Computed values

[SevenNet-l3i5 (machine-learned potential)] Lu2SSe2 (Imm2, no. 44): configurational energy (Immm ordering taken as zero) = -7.727 meV atom⁻¹
[WC] Sn2HfSiO8 (Pmmm, no. 47) (remark: doubtful: it includes the strain energy of another functional's geometry): configurational energy (Immm ordering taken as zero) = 57.21 meV atom⁻¹
[HSE06] In2NaBr3 (C2/m, no. 12), ordered C2 structure with 50% unlike-atom pairs: configurational energy (Immm ordering taken as zero) = 0.462 meV atom⁻¹
[r2SCAN] Ba3SrAu2O (P1) (remark: doubtful: it includes the strain energy of another functional's geometry): configurational energy (Immm ordering taken as zero) = 11.86 meV atom⁻¹
[LDA] MgZnLa2In2 (Cmme) (remark: doubtful: it includes the strain energy of another functional's geometry): configurational energy (Immm ordering taken as zero) = 14.84 meV atom⁻¹
[PBEsol+D3] SnSr2S3 (C2/c, no. 15) (remark: doubtful: it includes the strain energy of another functional's geometry): configurational energy (Immm ordering taken as zero) = 0.409 meV atom⁻¹
[vdW-DF2] Y3PS2 (C2/c, no. 15) (remark: doubtful: it includes the strain energy of another functional's geometry): configurational energy (Immm ordering taken as zero) = 0.161 meV atom⁻¹
[HSE06] Sr2BaO3 (Immm, no. 71), atomic ordering with Imm2 symmetry: configurational energy (Immm ordering taken as zero) = 0.000 meV atom⁻¹
[RPA@r²SCAN] HfV2C2 (C2/m), C2/m order: configurational energy (Immm ordering taken as zero) = 135.9 meV atom⁻¹
[r2SCAN] GaAl2Fe9 (C2/c, no. 15) (remark: doubtful: it includes the strain energy of another functional's geometry): configurational energy (Immm ordering taken as zero) = 0.025 meV atom⁻¹
[LDA] W3VO8 (Imm2, no. 44) (remark: doubtful: it includes the strain energy of another functional's geometry): configurational energy (Immm ordering taken as zero) = -14.12 meV atom⁻¹
[SCAN] Na2GaI3 (C2/c) (remark: doubtful: it includes the strain energy of another functional's geometry): configurational energy (Immm ordering taken as zero) = -0.433 meV atom⁻¹
[HSE12s] GaIn2Sb3 (C2/c, no. 15) (remark: doubtful: it includes the strain energy of another functional's geometry): configurational energy (Immm ordering taken as zero) = -1.576 meV atom⁻¹
[PBEsol] MgSn2Se3 (C2/m), Imm2 order: configurational energy (Immm ordering taken as zero) = 0.001 meV atom⁻¹
[rev-vdW-DF2] Al6CuRu2 (C2/m, no. 12), atomic ordering with C2/m symmetry (remark: doubtful: it includes the strain energy of another functional's geometry): configurational energy (Immm ordering taken as zero) = -2.062 meV atom⁻¹
[vdW-DF2] Sc3SbTe2 (C2/m, no. 12), atomic ordering with C2/m symmetry (remark: doubtful: it includes the strain energy of another functional's geometry): configurational energy (Immm ordering taken as zero) = -2.025 meV atom⁻¹
[optPBE-vdW] SrCa2Te3 (C2/c): configurational energy (Immm ordering taken as zero) = -0.367 meV atom⁻¹
[LDA] Al3P2As (C2/c, no. 15) (remark: doubtful: it includes the strain energy of another functional's geometry): configurational energy (Immm ordering taken as zero) = 0.414 meV atom⁻¹
[SG4] Pb2CaTe3 (C2/m, no. 12) (remark: doubtful: it includes the strain energy of another functional's geometry): configurational energy (Immm ordering taken as zero) = 4.448 meV atom⁻¹
[r²SCAN+SOC] Cd2SnS3 (C2/c) (remark: doubtful: it includes the strain energy of another functional's geometry): configurational energy (Immm ordering taken as zero) = -11.09 meV atom⁻¹
[PBEsol] CdMg2CaTe3Se (Cmcm, no. 63): configurational energy (Immm ordering taken as zero) = 0.304 meV atom⁻¹
[HSE06] Ba2SrO3 (Immm), Imm2 order: configurational energy (Immm ordering taken as zero) = 0.000 meV atom⁻¹
[HSE06] CdSr2O3 (C2/c): configurational energy (Immm ordering taken as zero) = 0.506 meV atom⁻¹
[optB88-vdW] Au3Ba6Sb2As (C2/m, no. 12), atomic ordering with C2/m symmetry (remark: doubtful: it includes the strain energy of another functional's geometry): configurational energy (Immm ordering taken as zero) = -0.014 meV atom⁻¹